Simulation summary

Rh(100) with one Rh atom 3.7 Å below the surface replaced by Si was studied in BEEF-vdW on rescaled rev-vdW-DF2 geometries (remark: the same calculation in rev-vdW-DF2 missed its lab check on pure metals), where its substitutional formation energy E_form (Si supplied by solid silicon, Rh removed to solid rhodium) equals -1.10 eV.

A surface Ta atom (bonded to 6 C; 2.3 Å below the surface's top heavy atom; one of 13 alike) of bare TaC (100) substrate was studied in PBEsol ΔSCF on r2SCAN+rVV10 geometries (remark: its lab check passed, but had no case like this), where its Ta 4f7/2 binding energy shift relative to the substrate peak equals -0.13 eV.